DFT results

Q: What does r2SCAN give for ordered Hf2.5Ti0.5Zn2 in P4/mmm?
A: The energy of formation is -0.2 eV/atom.

Q: What does r2SCAN give for SrZn2 in I41/amd?
A: The energy of formation is -0.2 eV/atom.

Task: estimate the r²SCAN+U result for Ba2CaCuMn2F14 in C2/c.
Answer: energy of formation -3.3 eV/atom

Task: estimate the r²SCAN+rVV10 result for Rb2K2ZnSb2 in R-3m.
Answer: energy of formation -0.5 eV/atom

Task: estimate the r²SCAN+rVV10 result for La2Ir2Te in P6_3/mmc.
Answer: energy of formation -1.2 eV/atom

Q: What does r2SCAN give for RhAs2 in Pnnm?
A: The energy of formation is -0.5 eV/atom.

Q: What does r2SCAN give for CdRhTeO6 in P-31c?
A: The energy of formation is -1.1 eV/atom.

Q: What does r²SCAN+U give for KMn2O(HPO4)(PO4) in P2_1/m?
A: The energy of formation is -2.3 eV/atom.